Crystal, Space group, System, Method, Remark, Result
MoSeTe, P-6m2, "Cl substituting for Se, 1 in 8", PBE+D3(BJ), doubtful, ΔE_sub 0.74 eV
1T-SnSSe, -, "two-dimensional structure, 5 layers thick", PET-MAD-S 1.6+D3(BJ) (machine-learned potential), -, cleavage energy Ecl 0.32 J/m^2